Simulation summary

- Mo((CH3)3CN)2Cl2 adsorbed on Mo(110) precovered with 9.1 O per nm², 1.75 nm² surface supercell: rev-vdW-DF2 (remark: this method missed its lab check on clean surfaces; an adsorbed state may be short-lived; it may split as it lands) adsorbate binding energy (negative = attractive) -4.13 eV, coverage-induced change in adsorption energy from the clean surface (positive if weaker) 1.41 eV
- O vacancy near the interface of SiO$_2$ on the polar faces of 4H-SiC, 5.2 Å into the amorphous SiO2 from interface 1, the Si face, (0001), of 4H-SiC against SiO2, total charge 0, reaction: Si-Si + NH3 → Si-NH2 + H-Si: DFT-r2SCAN (remark: one path at one site in one model; an end point may not be fully relaxed; more than one step, with one saddle converged; not checked against measurements) reverse reaction barrier 2.35 eV
- the reaction PtF6(g) + 3 HCHO(g) → Pt(s) + 3 CO(g) + 6 HF(g): ωB97M-V with measured sublimation enthalpies (remark: this method missed its lab check) ΔH$_{rxn}$(298 K) -11.19 eV
- indium(III) phosphide, nearest-neighbor P$_{\mathrm{In}}$–P$_{\mathrm{In}}$ pair, charge -1, spin 1/2, about C1 symmetry, nucleus: P with 2 P at 2.23 to 2.24 Å, part of the defect and with the most spin: r²SCAN on HSE06 geometries (remark: this charge is never the stable one; the isotropic part lacks core polarization) isotropic component of the phosphorus-31 hyperfine tensor 623 MHz, ³¹P anisotropic hyperfine coupling constant b (A∥ = a + 2b) 135 MHz